Relaxed structures from a DFT study of an O vacancy near the interface of SiO2 on Si(110)

They can include metastable forms and reference structures, such as a clean host or a free molecule. Learned potentials proposed many of the starting structures, and made any amorphous part.

A periodic cell (H6O72Si152, charge +1, net moment 1 μB), relaxed in r2SCAN:
230
Lattice="10.8886 0 0 0 11.5491 0 -0.1241 0.8352 31.0585" pbc="T T T"
Si 1.573 4.202 0.541
Si 1.519 0.392 0.629
Si 7.928 2.206 0.621
Si 7.978 6.116 0.637
Si 2.93 2.276 0.746
Si 2.879 6.163 0.675
Si 1.408 7.979 0.71
Si 2.723 9.931 0.709
Si 6.673 4.182 0.841
Si 8.058 9.996 0.833
Si 6.617 0.267 0.856
Si 6.727 8.081 0.872
Si 9.515 2.252 2.415
Si 0.053 4.163 2.421
Si 9.535 6.077 2.442
Si 0.031 0.356 2.495
Si -0.009 8.004 2.58
Si 9.567 9.966 2.607
Si 4.085 6.103 2.684
Si 3.998 9.928 2.687
Si 5.329 0.305 2.768
Si 4.046 2.265 2.781
Si 5.4 4.17 2.77
Si 5.396 8.045 2.764
Si 8.188 2.234 4.429
Si 8.194 6.072 4.442
Si 1.304 0.319 4.504
Si 1.292 4.162 4.466
Si 2.659 6.078 4.54
Si 1.305 7.997 4.54
Si 8.186 9.942 4.532
Si 6.821 0.31 4.563
Si 2.638 2.245 4.612
Si 6.838 4.156 4.582
Si 6.845 8.007 4.577
Si 2.639 9.93 4.571
Si 10.854 0.298 6.439
Si 9.499 2.218 6.397
Si 10.848 4.147 6.411
Si 4.064 6.063 6.438
Si 9.498 6.069 6.414
Si 5.428 0.298 6.464
Si 4.063 2.225 6.481
Si 5.436 4.144 6.472
Si 5.43 7.99 6.457
Si 10.851 7.989 6.465
Si 4.063 9.918 6.451
Si 9.508 9.921 6.468
Si 8.133 2.205 8.329
Si 1.337 4.128 8.335
Si 8.131 6.057 8.341
Si 1.346 0.281 8.354
Si 6.774 0.28 8.387
Si 2.7 2.207 8.389
Si 6.778 4.13 8.391
Si 2.7 6.052 8.359
Si 1.344 7.976 8.372
Si 6.771 7.979 8.379
Si 2.703 9.902 8.377
Si 8.13 9.903 8.373
Si 9.502 2.188 10.247
Si 4.052 2.19 10.312
Si -0.029 4.117 10.258
Si 5.406 4.117 10.302
Si 4.051 6.04 10.285
Si 9.502 6.042 10.26
Si -0.019 7.963 10.297
Si 5.41 7.964 10.288
Si 4.051 9.886 10.309
Si 9.511 9.887 10.279
Si -0.024 11.814 10.272
Si 5.407 11.811 10.303
Si 2.679 2.176 12.221
Si 8.119 2.175 12.156
Si 1.328 4.106 12.188
Si 6.772 4.101 12.207
Si 2.695 6.026 12.207
Si 8.133 6.024 12.18
Si 1.335 7.95 12.234
Si 6.778 7.958 12.193
Si 2.693 9.88 12.24
Si 8.149 9.87 12.192
Si 1.327 11.798 12.206
Si 6.779 11.784 12.209
Si 4.064 2.142 14.124
Si 9.486 2.167 14.054
Si -0.032 4.073 14.109
Si 5.408 4.071 14.13
Si 4.086 6.026 14.108
Si 9.488 6.005 14.103
Si 5.415 7.958 14.112
Si 9.504 9.855 14.117
Si 5.415 11.782 14.13
Si 10.83 11.804 14.108
Si -0.04 7.92 14.156
Si 4.029 9.867 14.192
Si 1.451 4.038 15.947
Si 8.21 2.162 16.01
Si 6.779 4.047 16.041
Si 2.723 5.991 16.007
Si 8.084 5.994 15.991
Si 6.729 7.946 16.045
Si 8.094 9.86 16
Si 6.793 11.806 16.044
Si 2.771 2.095 16.076
Si 1.298 7.878 16.101
Si 2.557 9.864 16.073
Si 1.256 11.827 16.056
Si 5.038 7.987 17.645
Si 9.504 5.86 17.831
Si 9.628 2.271 17.922
Si 0.199 4.126 17.878
Si 4.043 5.939 17.937
Si 9.458 9.841 17.886
Si 5.416 11.646 17.944
Si 4.149 2.097 18.033
Si 5.451 4.054 17.995
Si 10.723 7.867 17.97
Si 3.825 9.952 18.012
Si 10.802 11.759 18.016
O 8.558 2.678 19.128
H 3.247 2.107 19.226
O 8.614 5.437 19.18
O 1.067 4.296 19.302
O 3.134 5.968 19.311
O 8.595 9.846 19.321
O 6.311 11.147 19.285
O 6.353 4.101 19.393
O 0.816 11.563 19.39
O 3.074 10.205 19.485
O 6.397 8.293 19.637
Si 7.936 4.059 19.705
Si 7.088 9.856 19.831
Si 1.958 5.319 20.198
Si 0.286 7.862 20.265
Si 1.732 10.605 20.318
O 1.062 6.525 20.795
O 1.017 9.226 20.768
H 9.843 7.839 20.905
O 8.208 3.981 21.284
Si 6.222 8.15 21.274
O 2.622 4.555 21.459
O 6.908 9.648 21.451
O 1.959 11.413 21.704
O 4.696 8.107 21.811
O 7.032 7.008 22.102
O 2.939 2.128 22.378
O 4.975 3.803 22.518
Si 3.34 3.673 22.571
Si 8.735 4.423 22.711
O 9.265 5.96 22.802
Si 2.031 0.917 22.917
O 9.931 3.487 23.219
Si 8.194 7.077 23.256
Si 4.487 8.262 23.414
O 8.563 8.665 23.393
O 0.602 1.466 23.481
O 7.176 10.996 23.56
O 6.377 1.897 23.691
Si 6.021 3.495 23.71
O 7.419 4.276 23.663
O 3.336 9.3 23.795
O 5.927 8.769 24.002
O 2.899 4.088 24.087
O 4.076 6.83 24.06
Si 7.362 9.491 24.099
Si 7.441 0.856 24.195
O 8.964 1.23 24.183
Si 10.264 2.226 24.159
O 2.724 11.774 24.212
H 0.513 9.114 24.413
O 0.847 10.004 24.541
Si 2.428 10.272 24.728
O 7.838 6.75 24.817
O 5.316 3.751 25.131
Si 3.747 3.971 25.469
Si 3.488 6.823 25.579
O 1.92 7.234 25.604
O 10.373 2.683 25.706
O 7.739 9.715 25.688
H 7.042 12.114 25.796
O 10.236 7.249 25.943
Si 8.799 6.495 26.103
O 9.128 4.92 26.179
O 3.21 2.734 26.331
O 3.646 5.375 26.26
O 4.359 7.943 26.349
O 2.864 10.12 26.291
Si 6.905 10.687 26.642
Si 0.758 7.131 26.732
O 5.362 10.394 26.684
Si 9.548 3.509 26.837
Si 4.103 9.393 27.013
O 8.179 2.814 27.388
O 8.075 7.083 27.412
O 1.359 1.354 27.606
O 0.918 5.767 27.556
Si 2.633 2.321 27.774
O 0.965 8.323 27.784
O 10.468 3.681 28.147
O 7.512 11.027 28.053
O 9.861 12.115 28.338
O 2.186 3.677 28.543
O 9.632 9.507 28.498
O 3.733 1.502 28.633
Si 0.839 4.568 28.63
O 7.341 4.969 28.649
O 4.016 9.112 28.588
Si 7.446 3.371 28.747
O 5.933 2.821 28.783
Si 7.38 6.566 28.778
O 5.88 7.183 28.84
Si 0.532 12.182 28.785
Si 0.296 9.238 28.915
O 1.07 10.661 28.943
Si 8.919 10.912 28.865
Si 4.795 8.108 29.619
Si 4.82 2.078 29.689
O 8.281 2.944 30.073
O 0.632 5.071 30.142
O 8.276 6.991 30.066
O 0.647 1.387 30.204
O 3.717 7.176 30.379
O 0.374 8.602 30.387
O 8.714 11.001 30.437
O 5.552 0.918 30.539
O 5.603 9.072 30.617
H 3.525 10.737 30.612
O 4.042 3.079 30.689
H 5.603 5.096 30.753

A periodic cell (H6O72Si152, charge +1, net moment 1 μB), relaxed in r2SCAN:
230
Lattice="10.8886 0 0 0 11.5491 0 -0.1241 0.8352 31.0585" pbc="T T T"
Si 1.527 4.104 0.532
Si 1.501 0.317 0.606
Si 7.925 2.155 0.624
Si 7.959 6.075 0.642
Si 2.866 6.053 0.681
Si 1.434 7.901 0.681
Si 2.724 9.869 0.699
Si 6.63 0.205 0.838
Si 2.907 2.202 0.758
Si 6.671 4.128 0.847
Si 8.072 9.925 0.811
Si 6.694 8.033 0.857
Si 9.507 2.199 2.425
Si 0.033 4.114 2.429
Si 9.524 6.037 2.446
Si 0.017 0.298 2.488
Si -0.004 7.957 2.556
Si 9.549 9.908 2.618
Si 4.075 6.042 2.695
Si 3.995 9.884 2.685
Si 5.344 0.25 2.762
Si 4.049 2.207 2.783
Si 5.398 4.117 2.779
Si 5.385 7.995 2.77
Si 8.188 2.195 4.44
Si 8.191 6.04 4.45
Si 1.298 0.281 4.499
Si 1.291 4.126 4.468
Si 1.303 7.962 4.529
Si 8.183 9.9 4.547
Si 6.821 0.271 4.569
Si 2.638 2.205 4.613
Si 6.839 4.119 4.59
Si 2.657 6.042 4.552
Si 6.834 7.969 4.59
Si 2.638 9.896 4.571
Si 10.858 0.274 6.444
Si 9.504 2.195 6.407
Si 10.853 4.125 6.418
Si 9.5 6.048 6.419
Si 5.428 0.276 6.469
Si 4.062 2.202 6.485
Si 5.437 4.121 6.481
Si 4.064 6.04 6.452
Si 5.429 7.968 6.48
Si 10.857 7.966 6.463
Si 4.062 9.897 6.457
Si 9.511 9.896 6.477
Si 8.14 2.198 8.34
Si 1.342 4.122 8.345
Si 8.136 6.049 8.349
Si 1.351 0.272 8.363
Si 6.78 0.273 8.39
Si 2.705 2.2 8.399
Si 6.782 4.121 8.402
Si 2.709 6.044 8.377
Si 1.352 7.967 8.375
Si 6.776 7.971 8.407
Si 2.71 9.895 8.387
Si 8.136 9.895 8.384
Si 4.059 2.197 10.322
Si 9.511 2.196 10.259
Si -0.022 4.125 10.27
Si 5.419 4.121 10.32
Si 4.065 6.047 10.306
Si 9.507 6.05 10.267
Si -0.011 7.968 10.3
Si 5.422 7.972 10.333
Si 4.064 9.896 10.32
Si 9.519 9.892 10.286
Si -0.017 11.82 10.285
Si 5.421 11.822 10.31
Si 2.687 2.197 12.233
Si 8.15 2.201 12.183
Si 1.337 4.13 12.201
Si 6.787 4.12 12.23
Si 2.706 6.047 12.225
Si 8.147 6.044 12.194
Si 1.343 7.969 12.238
Si 2.699 9.899 12.244
Si 8.166 9.894 12.204
Si 1.334 11.818 12.222
Si 6.801 11.813 12.214
Si 6.796 7.981 12.253
Si 4.072 2.178 14.135
Si 9.525 2.21 14.089
Si 0.004 4.129 14.14
Si 9.499 6.046 14.114
Si 4.101 6.056 14.129
Si 9.519 9.886 14.126
Si -0.031 11.831 14.143
Si 5.428 11.821 14.126
Si 5.424 4.103 14.156
Si -0.02 7.952 14.165
Si 5.414 7.994 14.175
Si 4.039 9.908 14.191
Si 8.223 2.21 16.028
Si 1.499 4.115 15.988
Si 8.089 6.041 15.999
Si 8.098 9.904 15.998
Si 6.804 11.858 16.031
Si 2.787 2.15 16.093
Si 6.786 4.095 16.075
Si 2.791 6.075 16.064
Si 1.315 7.923 16.115
Si 6.724 7.99 16.144
Si 2.584 9.899 16.078
Si 1.283 11.866 16.099
Si 9.517 5.915 17.822
Si 9.636 2.317 17.935
Si 0.199 4.175 17.88
Si 9.479 9.873 17.861
Si 5.405 11.744 17.91
Si 10.751 7.911 17.985
Si 5.24 8.068 18.047
Si 3.851 10.012 18.034
Si 4.144 2.178 18.055
Si 5.487 4.109 18.059
Si 4.094 6.008 18.058
Si 10.808 11.802 18.052
O 8.584 2.745 19.14
O 8.591 5.516 19.146
H 3.25 2.149 19.25
O 1.039 4.346 19.307
O 8.542 9.803 19.258
O 6.324 11.28 19.256
O 3.127 5.978 19.382
O 0.814 11.609 19.421
O 6.388 4.135 19.451
O 3.089 10.291 19.482
O 6.21 8.4 19.567
Si 7.981 4.128 19.739
Si 7.073 9.991 19.797
Si 1.917 5.34 20.245
Si 0.292 7.926 20.293
Si 1.755 10.671 20.352
O 1.033 6.569 20.807
O 1.063 9.272 20.768
H 9.842 7.945 20.91
O 8.349 4.094 21.285
Si 6.134 8.247 21.314
O 6.874 9.708 21.37
O 2.505 4.527 21.494
O 2.004 11.477 21.716
O 4.61 8.222 21.798
O 6.983 7.129 22.092
O 3.116 2.122 22.392
O 4.954 4.029 22.415
Si 3.361 3.71 22.568
Si 8.772 4.582 22.747
Si 7.672 0.881 22.817
O 9.215 6.151 22.797
Si 2.105 0.986 22.941
O 6.525 2.014 22.931
O 10.019 3.73 23.275
Si 8.122 7.226 23.312
O 0.715 1.672 23.407
Si 4.415 8.336 23.437
Si 6.075 3.465 23.458
O 8.427 8.815 23.468
O 9.031 1.308 23.577
O 7.401 4.383 23.605
O 7.075 11.159 23.599
O 3.195 9.296 23.786
Si 10.24 2.289 23.988
O 4.099 6.857 24.014
O 5.84 8.91 23.968
O 2.925 4.067 24.094
Si 7.253 9.696 24.208
O 2.693 11.781 24.249
O 0.766 10.101 24.596
H 0.326 9.259 24.731
Si 2.36 10.285 24.776
O 5.351 3.383 24.909
O 7.815 6.799 24.853
Si 3.872 3.835 25.402
O 10.16 2.52 25.595
Si 3.578 6.724 25.558
O 1.982 7.008 25.627
O 7.573 9.87 25.776
O 10.273 7.16 25.919
O 9.093 4.863 26.134
Si 8.809 6.452 26.098
O 3.94 5.27 26.157
O 3.253 2.686 26.33
O 4.365 7.893 26.337
O 2.822 10.033 26.31
H 6.747 12.248 26.259
Si 0.792 7.027 26.723
Si 9.477 3.418 26.761
Si 6.771 10.884 26.783
O 5.276 10.331 26.93
Si 4.057 9.309 27.07
O 8.13 2.782 27.404
O 8.127 7.024 27.436
O 1.361 1.288 27.58
O 0.891 5.714 27.629
O 1 8.274 27.711
Si 2.638 2.258 27.752
O 10.473 3.567 28.029
O 7.46 10.845 28.243
O 9.849 12.008 28.341
O 2.172 3.603 28.531
O 9.67 9.406 28.504
O 3.727 1.451 28.639
Si 0.798 4.452 28.616
O 3.862 8.909 28.623
O 7.351 4.935 28.696
O 5.92 2.807 28.837
Si 7.439 3.337 28.766
Si 7.397 6.533 28.787
Si 0.525 12.106 28.752
O 5.892 7.135 28.852
Si 0.342 9.164 28.872
O 1.098 10.597 28.925
Si 8.919 10.79 28.89
Si 4.756 7.995 29.63
Si 4.803 2.032 29.698
O 8.291 2.904 30.087
O 8.281 6.963 30.088
O 0.655 1.32 30.177
O 0.562 4.897 30.151
O 0.456 8.498 30.336
O 3.75 7.004 30.424
O 8.85 10.881 30.495
O 5.53 0.871 30.553
O 5.521 8.992 30.641
H 3.539 10.697 30.614
O 4.015 3.022 30.706
H 5.587 5.031 30.774

A periodic cell (H6O72Si152, charge +2), relaxed in r2SCAN:
230
Lattice="10.8886 0 0 0 11.5491 0 -0.1241 0.8352 31.0585" pbc="T T T"
Si 1.567 4.2 0.541
Si 1.517 0.387 0.629
Si 7.926 2.207 0.623
Si 7.981 6.117 0.623
Si 2.923 2.275 0.749
Si 2.878 6.16 0.673
Si 1.409 7.976 0.709
Si 2.724 9.928 0.71
Si 6.676 4.184 0.839
Si 8.052 9.995 0.831
Si 6.615 0.269 0.864
Si 6.725 8.078 0.869
Si 9.518 2.253 2.417
Si 0.052 4.166 2.426
Si 9.534 6.08 2.439
Si 0.032 0.357 2.498
Si -0.007 8.004 2.581
Si 9.568 9.966 2.603
Si 4.086 6.103 2.684
Si 4.001 9.928 2.689
Si 5.328 0.308 2.775
Si 4.046 2.268 2.784
Si 5.403 4.172 2.772
Si 5.399 8.043 2.769
Si 8.193 2.237 4.432
Si 8.197 6.076 4.444
Si 1.309 0.322 4.507
Si 1.295 4.168 4.471
Si 2.663 6.082 4.543
Si 1.309 8 4.542
Si 8.189 9.945 4.532
Si 6.825 0.314 4.566
Si 2.64 2.25 4.617
Si 6.843 4.16 4.584
Si 6.848 8.01 4.586
Si 2.644 9.932 4.574
Si 10.861 0.303 6.444
Si 9.507 2.224 6.401
Si 10.854 4.155 6.418
Si 4.07 6.069 6.442
Si 9.503 6.076 6.418
Si 5.433 0.304 6.469
Si 4.068 2.231 6.484
Si 5.441 4.149 6.476
Si 5.436 7.995 6.473
Si 10.857 7.995 6.468
Si 4.069 9.924 6.456
Si 9.514 9.927 6.468
Si 8.142 2.214 8.334
Si 1.345 4.139 8.344
Si 8.138 6.065 8.348
Si 1.354 0.288 8.36
Si 6.783 0.29 8.389
Si 2.707 2.216 8.395
Si 6.786 4.137 8.396
Si 2.711 6.06 8.366
Si 1.354 7.984 8.376
Si 6.78 7.987 8.401
Si 2.713 9.911 8.384
Si 8.137 9.912 8.375
Si 5.421 0.277 10.309
Si 4.061 2.201 10.318
Si 9.514 2.2 10.251
Si -0.021 4.129 10.268
Si 5.419 4.126 10.31
Si 4.065 6.051 10.293
Si 9.509 6.053 10.268
Si -0.011 7.972 10.298
Si 5.422 7.976 10.323
Si 4.065 9.9 10.317
Si 9.521 9.897 10.278
Si -0.015 11.824 10.279
Si 2.687 2.189 12.228
Si 8.148 2.192 12.172
Si 1.337 4.121 12.2
Si 6.787 4.112 12.219
Si 2.703 6.039 12.21
Si 8.147 6.035 12.195
Si 1.343 7.962 12.235
Si 6.797 7.972 12.24
Si 2.699 9.89 12.24
Si 8.163 9.886 12.194
Si 1.336 11.81 12.214
Si 6.799 11.805 12.213
Si 4.071 2.157 14.13
Si 9.522 2.189 14.075
Si 0 4.107 14.139
Si 5.421 4.082 14.14
Si 4.098 6.035 14.109
Si 9.497 6.024 14.121
Si 9.517 9.868 14.114
Si -0.034 11.811 14.13
Si 5.429 11.802 14.13
Si -0.027 7.934 14.158
Si 5.413 7.971 14.158
Si 4.041 9.887 14.186
Si 8.224 2.18 16.014
Si 1.489 4.079 15.993
Si 2.775 6.041 16.033
Si 8.094 6.002 16.016
Si 8.098 9.875 15.989
Si 6.804 11.827 16.041
Si 2.78 2.115 16.085
Si 6.783 4.062 16.057
Si 1.306 7.891 16.106
Si 6.732 7.957 16.118
Si 2.578 9.867 16.07
Si 1.277 11.833 16.087
Si 9.637 2.272 17.922
Si 0.212 4.127 17.907
Si 9.513 5.855 17.853
Si 9.473 9.826 17.854
Si 5.403 11.698 17.923
Si 4.134 2.132 18.047
Si 5.464 4.067 18.021
Si 4.081 5.972 18.008
Si 10.742 7.86 17.98
Si 5.227 8.021 17.988
Si 3.843 9.971 18.025
Si 10.802 11.755 18.036
O 8.555 2.675 19.115
H 3.245 2.118 19.248
O 8.61 5.439 19.199
O 1.067 4.29 19.336
O 3.121 5.977 19.341
O 8.534 9.754 19.256
O 6.301 11.209 19.285
O 6.359 4.101 19.421
O 0.805 11.56 19.413
O 6.212 8.31 19.526
O 3.079 10.227 19.483
Si 7.945 4.048 19.719
Si 7.058 9.908 19.782
Si 1.949 5.318 20.233
Si 0.289 7.869 20.28
Si 1.737 10.611 20.334
O 1.047 6.526 20.814
O 1.04 9.222 20.774
H 9.84 7.867 20.906
Si 6.148 8.109 21.244
O 8.228 3.93 21.288
O 6.867 9.578 21.356
O 2.62 4.565 21.488
O 1.973 11.414 21.713
O 4.634 8.075 21.775
O 7.01 6.982 22.013
O 2.936 2.128 22.38
O 4.971 3.802 22.523
Si 3.338 3.67 22.593
Si 8.736 4.399 22.716
O 9.24 5.948 22.75
Si 2.031 0.919 22.929
O 9.939 3.489 23.242
Si 8.167 7.057 23.208
O 8.521 8.648 23.32
Si 4.444 8.245 23.398
O 0.597 1.458 23.48
O 7.171 10.972 23.501
O 6.375 1.877 23.661
Si 6.018 3.475 23.71
O 7.413 4.264 23.655
O 3.316 9.302 23.773
O 5.91 8.744 23.921
O 4.045 6.815 24.042
O 8.957 1.208 24.144
O 2.9 4.074 24.108
Si 7.341 9.471 24.066
Si 7.434 0.829 24.162
Si 10.255 2.208 24.165
O 2.722 11.77 24.219
H 0.487 9.116 24.484
O 0.834 10.01 24.526
Si 2.414 10.268 24.728
O 7.831 6.743 24.775
O 5.319 3.721 25.134
Si 3.755 3.954 25.487
Si 3.479 6.809 25.576
O 1.912 7.219 25.606
O 7.715 9.687 25.648
O 10.347 2.648 25.714
H 7.04 12.086 25.75
O 10.226 7.229 25.923
Si 8.785 6.477 26.076
O 9.109 4.901 26.15
O 3.214 2.723 26.349
O 3.662 5.368 26.261
O 4.362 7.939 26.317
O 2.853 10.099 26.284
Si 6.898 10.662 26.619
Si 0.743 7.115 26.729
O 5.353 10.382 26.657
Si 9.528 3.497 26.836
Si 4.098 9.379 27.003
O 8.16 2.805 27.388
O 8.054 7.067 27.381
O 1.353 1.344 27.608
O 0.905 5.753 27.551
Si 2.624 2.312 27.789
O 0.944 8.312 27.775
O 7.514 11.011 28.019
O 10.448 3.68 28.143
O 9.854 12.106 28.334
O 2.169 3.668 28.549
O 9.621 9.496 28.5
Si 0.822 4.56 28.634
O 7.337 4.963 28.642
O 4.016 9.098 28.575
O 3.72 1.493 28.652
Si 7.433 3.365 28.749
O 5.92 2.819 28.787
Si 7.375 6.56 28.764
O 5.877 7.18 28.83
Si 0.525 12.17 28.786
Si 0.286 9.227 28.915
O 1.062 10.649 28.937
Si 8.91 10.904 28.857
Si 4.793 8.1 29.617
Si 4.813 2.076 29.699
O 8.274 6.992 30.048
O 8.272 2.941 30.073
O 0.619 5.066 30.145
O 0.639 1.374 30.206
O 3.714 7.17 30.375
O 0.371 8.594 30.387
O 8.687 11.001 30.424
O 5.549 0.919 30.549
O 5.597 9.066 30.616
H 3.528 10.733 30.614
O 4.038 3.082 30.696
H 5.6 5.096 30.755

A periodic cell (H6O72Si152, charge +2), relaxed in r2SCAN:
230
Lattice="10.8886 0 0 0 11.5491 0 -0.1241 0.8352 31.0585" pbc="T T T"
Si 1.475 4.063 0.456
Si 1.496 0.305 0.565
Si 7.93 2.153 0.596
Si 2.848 6.011 0.625
Si 7.958 6.084 0.611
Si 1.428 7.886 0.623
Si 2.898 2.191 0.736
Si 2.724 9.852 0.669
Si 6.618 0.212 0.814
Si 6.668 4.136 0.82
Si 6.678 8.044 0.826
Si 8.075 9.931 0.771
Si 9.492 2.205 2.412
Si 0.023 4.113 2.395
Si 9.509 6.049 2.431
Si 0.013 0.294 2.461
Si -0.002 7.955 2.523
Si 9.532 9.915 2.601
Si 5.34 0.248 2.748
Si 4.045 6.044 2.662
Si 3.978 9.89 2.668
Si 4.038 2.218 2.765
Si 5.399 4.119 2.756
Si 5.376 7.989 2.75
Si 8.177 2.201 4.428
Si 1.275 4.144 4.442
Si 8.184 6.05 4.439
Si 1.283 0.298 4.481
Si 2.652 6.048 4.538
Si 1.286 7.981 4.513
Si 8.175 9.904 4.541
Si 6.802 0.287 4.567
Si 2.634 2.212 4.602
Si 6.821 4.141 4.584
Si 6.81 7.986 4.585
Si 2.635 9.902 4.566
Si 10.851 0.287 6.439
Si 9.485 2.224 6.404
Si 10.847 4.14 6.404
Si 9.485 6.078 6.417
Si 5.42 0.292 6.48
Si 4.044 2.23 6.487
Si 5.427 4.139 6.482
Si 4.043 6.072 6.454
Si 5.42 7.986 6.487
Si 10.852 7.983 6.463
Si 4.041 9.926 6.467
Si 9.491 9.924 6.488
Si 1.321 4.162 8.348
Si 1.324 0.313 8.376
Si 6.76 0.311 8.413
Si 2.695 2.226 8.408
Si 8.134 2.222 8.35
Si 6.764 4.162 8.411
Si 2.697 6.073 8.386
Si 8.131 6.075 8.355
Si 1.327 8.012 8.396
Si 6.757 8.011 8.424
Si 2.699 9.924 8.408
Si 8.131 9.921 8.414
Si -0.029 0.306 10.314
Si 5.413 0.307 10.348
Si 4.041 2.245 10.34
Si 9.487 2.245 10.284
Si -0.032 4.162 10.283
Si 5.411 4.16 10.337
Si 4.042 6.1 10.326
Si 9.489 6.102 10.287
Si -0.024 8.012 10.335
Si 9.489 9.945 10.344
Si 5.414 8.012 10.359
Si 4.04 9.947 10.355
Si 8.132 2.242 12.216
Si 1.32 4.188 12.219
Si 2.69 6.103 12.25
Si 8.138 6.104 12.215
Si 2.675 2.239 12.256
Si 6.771 4.186 12.257
Si 1.316 8.037 12.289
Si 6.77 8.043 12.297
Si 2.693 9.945 12.295
Si 8.149 9.945 12.288
Si 1.312 11.87 12.258
Si 6.769 11.871 12.275
Si 9.506 2.257 14.121
Si -0.034 4.181 14.143
Si 9.487 6.129 14.14
Si 4.056 2.25 14.158
Si 5.4 4.173 14.176
Si 4.062 6.14 14.168
Si -0.031 8.041 14.236
Si 5.414 8.052 14.235
Si -0.03 11.87 14.198
Si 5.413 11.876 14.209
Si 4.024 9.967 14.258
Si 9.474 9.962 14.252
Si 1.442 4.183 15.98
Si 8.056 6.115 15.996
Si 2.762 2.232 16.101
Si 8.203 2.264 16.055
Si 6.764 4.162 16.085
Si 2.693 6.143 16.067
Si 1.326 11.916 16.129
Si 6.764 11.933 16.139
Si 1.266 8.057 16.227
Si 6.696 8.061 16.224
Si 2.68 9.966 16.223
Si 8.069 9.98 16.166
Si 9.475 6.025 17.827
Si 0.157 4.276 17.884
Si 9.63 2.403 17.953
Si 5.427 4.175 18.044
Si 4.009 6.061 18.006
Si 4.088 2.253 18.059
Si 10.621 8.056 18.076
Si 9.382 10.108 18.115
Si -0.021 11.905 18.076
Si 5.471 11.894 18.121
Si 5.288 8 18.192
Si 4.014 10.046 18.216
O 8.559 2.802 19.145
O 8.546 5.566 19.11
H 3.165 2.273 19.232
O 0.981 4.42 19.311
O 3.065 6.03 19.345
O 6.344 4.183 19.416
O 0.899 11.692 19.422
O 8.608 10.415 19.548
O 6.424 11.877 19.466
O 6.121 7.735 19.598
O 3.126 10.311 19.582
Si 7.932 4.193 19.72
Si 1.888 5.396 20.249
Si 0.251 7.977 20.358
Si 1.769 10.713 20.39
Si 7.416 11.06 20.479
O 1.013 6.621 20.836
O 1.025 9.335 20.775
H 9.813 8.001 21.001
Si 6.116 8.245 21.136
O 6.662 9.767 21.121
O 8.305 4.185 21.255
O 2.5 4.548 21.459
O 4.624 8.267 21.777
O 1.978 11.493 21.767
O 6.982 7.248 22.091
O 4.969 4.011 22.32
O 3.118 2.132 22.368
Si 7.673 0.783 22.523
Si 3.377 3.722 22.513
O 6.606 2.003 22.624
Si 8.75 4.624 22.726
O 9.184 6.189 22.812
Si 2.118 1.014 22.969
O 9.118 1.294 23.049
O 10.016 3.759 23.2
Si 6.104 3.38 23.31
Si 8.094 7.295 23.288
O 0.744 1.716 23.446
Si 4.444 8.38 23.389
O 8.424 8.883 23.47
O 7.396 4.325 23.584
O 7.141 11.229 23.571
Si 10.171 2.263 23.809
O 3.179 9.292 23.761
O 2.968 4.087 24.045
O 4.152 6.894 23.986
O 5.812 9.015 24.008
Si 7.244 9.763 24.196
O 2.724 11.803 24.268
H 0.342 9.284 24.616
O 0.779 10.138 24.614
O 5.362 3.202 24.754
O 7.801 6.844 24.837
Si 2.382 10.292 24.758
Si 3.95 3.787 25.31
O 9.886 2.401 25.416
Si 3.651 6.682 25.518
O 2.039 6.897 25.639
O 7.571 9.956 25.767
O 10.3 7.106 25.861
Si 8.815 6.442 26.04
O 9.053 4.841 26.063
O 4.1 5.221 26.062
H 6.622 0.731 26.293
O 3.301 2.679 26.278
O 2.853 10.014 26.29
O 4.385 7.844 26.36
Si 9.409 3.367 26.632
Si 0.81 6.991 26.68
Si 6.741 10.912 26.794
O 5.292 10.275 27.016
Si 4.059 9.265 27.061
O 8.096 2.779 27.388
O 8.173 7.006 27.412
O 1.402 1.26 27.522
O 0.991 8.273 27.639
Si 2.666 2.251 27.683
O 0.843 5.73 27.668
O 10.503 3.49 27.836
O 7.471 10.902 28.242
O 9.879 12.015 28.313
O 2.167 3.587 28.464
Si 0.763 4.388 28.53
O 9.67 9.415 28.488
O 3.744 1.462 28.606
O 3.822 8.86 28.62
O 7.389 4.945 28.725
Si 0.56 12.092 28.695
Si 7.451 3.347 28.753
Si 7.43 6.545 28.757
O 5.92 7.136 28.843
Si 0.347 9.152 28.809
O 5.929 2.839 28.866
O 1.113 10.58 28.896
Si 8.935 10.81 28.86
Si 4.752 7.968 29.6
Si 4.798 2.042 29.675
O 0.693 1.31 30.128
O 8.314 2.901 30.075
O 0.497 4.758 30.098
O 8.296 6.994 30.074
O 0.47 8.476 30.279
O 3.772 6.955 30.412
O 5.508 0.876 30.547
O 8.869 10.903 30.477
O 5.49 8.975 30.632
H 3.553 10.706 30.597
O 4.002 3.024 30.692
H 5.575 5.017 30.757
